When monoclinic Br8Cd3Cs2 [C2/m] is calculated with DFT-HSE06, the theoretical electronic band gap is 4.14 eV.

When orthorhombic AlB4W [Immm] is calculated with DFT-r2SCAN, the absorption cross section per particle volume (C_abs/V) for a small sphere immersed in water, 400 to 700 nm is 15 μm²/μm³ and the absorption cross section per particle volume (C_abs/V) for a small sphere immersed in water, 700 to 1350 nm is 7.6 μm²/μm³.

When orthorhombic Al3La2RhSi2Y [Amm2] is calculated with DFT-r2SCAN, the electric field gradient V_zz at La is -5.35 ×10²¹ V/m², the EFG asymmetry (La) is 0.62, the unsigned quadrupole coupling constant (QCC) of La is 26.6 MHz, the La NQR frequency ν_NQR (highest line) is 5.48 MHz, the electric field gradient V_zz at Y is 1.07 ×10²¹ V/m² and the EFG asymmetry (Y) is 0.83.

We ran DFT-r2SCAN on Ru5Pt7 [Cm] and found that its heat of formation is -0.02 eV/atom.

We ran DFT-r2SCAN on tetragonal InPt9V2 [P4/mmm] and found that its mean atoms-in-molecules (AIM) basin volume for V is 9.1 Å³, its mean atoms-in-molecules (AIM) basin volume for Pt is 16.9 Å³ and its mean atoms-in-molecules (AIM) basin volume for In is 13.0 Å³.

We ran DFT-r2SCAN on monoclinic AuNbO8P2 [C2/m] and found that its electron mass parallel to the b-axis is 0.80 m0, its effective electron mass at 2° to the a direction is 1.2 m0 and its effective mass of electrons at an angle of 2° to the normal of the ab plane is 29 m0.

When tetragonal FNbO3Rb2 [I4mm] is calculated with r2SCAN + SOC, the spin splitting ΔE_VB is 0.00 meV and the energy separation of the spin-split conduction bands is 0.00 meV.

When Ba2MgSbO6 [R-3m] is calculated with DFT-r2SCAN, the electronic DOS at the Fermi energy is 0.44 per eV per atom.

When orthorhombic Ca2GaMnSe5 [Cmc21] is calculated with DFT-r2SCAN, the Mn magnetic moment is 4.00 Bohr magnetons.

We ran DFT-r2SCAN on LaPdCd [P-62m] and found that its mean atoms-in-molecules (AIM) basin volume for La is 23.1 Å³, its mean atoms-in-molecules (AIM) basin volume for Pd is 25.2 Å³ and its mean atoms-in-molecules (AIM) basin volume for Cd is 23.4 Å³.

We ran r2SCAN+U on monoclinic MnNbO4 [C2/m] and found that its elastic stiffness constant C44 is 35.3 GPa, its elastic stiffness constant C55 is 39.9 GPa, its elastic stiffness constant C66 is 45.8 GPa, its elastic stiffness constant C15 is -4.3 GPa, its elastic stiffness constant C25 is -11.8 GPa and its elastic stiffness constant C35 is 9.5 GPa.

We ran r2SCAN+rVV10 on monoclinic K2Se6Sm2U [C2/m] and found that its mean atomic volume is 32.0 Å3/atom.

We ran DFT-HSE06 on triclinic CrK4O4 [P-1] and found that its maximum absolute site-projected moment within Cr spheres is 1.54 Bohr magnetons.

When orthorhombic IrNb [Pmma] is calculated with DFT-r2SCAN, the mean atoms-in-molecules (AIM) basin volume for Nb is 12.7 Å³ and the mean atoms-in-molecules (AIM) basin volume for Ir is 19.0 Å³.

We ran DFT-r2SCAN on Ca3Ga2Al3 [P63/mmc] and found that its average Bader charge of Ca is 1.31 e, its average Bader charge of Ga is -1.86 e and its average Bader charge of Al is -0.07 e.

When tetragonal Cl4I2K2Ti [I4/mmm] is calculated with r2SCAN + SOC, the spin splitting ΔE_VB is 0.00 meV, the linear spin-splitting coefficient for holes is 0.00 eV Å, the energy separation of the spin-split conduction bands is 0.00 meV and the conduction band spin splitting parameter α_c is 0.00 eV Å.

We ran DFT-r2SCAN on tetragonal B2EuIr2LaN2 [P4mm] and found that its CIE L* is 71, its color coordinate a* is -1, its b* (CIELAB color) is 11 and its C* (CIELAB color) is 11.

When monoclinic AsBrCeO4 [C2/m] is calculated with DFT-r2SCAN, the electric field gradient V_zz at As is 5.11 ×10²¹ V/m², the EFG asymmetry (As) is 0.39, the unsigned quadrupole coupling constant (QCC) of As is 38.4 MHz, the As NQR frequency ν_NQR (highest line) is 19.7 MHz, the electric field gradient V_zz at Br is -14.1 ×10²¹ V/m² and the EFG asymmetry (Br) is 0.24.

We ran r2SCAN+rVV10 on CsRbKBi [F-43m] and found that its theoretical direct band gap with SOC is 0.62 eV.

We ran DFT-r2SCAN on RbHgRu2O8 [C2/m] and found that its effective mass of holes at 10° to the a-axis is 2.7 m0, its hole effective mass at 10° from the c* axis is 6.3 m0 and its hole effective mass along [010] is 6.4 m0.

We ran DFT-r2SCAN on rhombohedral GeS3Y4 [R-3m] and found that its occupation n_4d per Y atom is 2.1, its occupation n_4s per Ge atom is 1.3, its occupied Ge 4s band center relative to the Fermi level is -8.14 eV, its occupation n_4p per Ge atom is 3.2, its occupied Ge 4p band center relative to the Fermi level is -1.71 eV and its occupation n_3p per S atom is 4.7.

When BFe3O5 ludwigite [Pbam] is calculated with r2SCAN+U, the elastic stiffness constant C11 is 294 GPa, the elastic stiffness constant C12 is 126 GPa, the elastic stiffness constant C13 is 119 GPa, the elastic stiffness constant C22 is 343 GPa, the elastic stiffness constant C23 is 113 GPa and the elastic stiffness constant C33 is 229 GPa.

We ran DFT-r2SCAN on monoclinic BCu3O5 [P21/c] and found that its m*_h (34° off [101]) is 1.2 m0, its hole effective mass along [010] is 2.8 m0 and its m*_h (20° off [10−1]) is 9.6 m0.

We ran r2SCAN+rVV10 on tetragonal Au3Ba2Sb4Sn [P-4m2] and found that its mean atomic volume is 27.8 Å3/atom.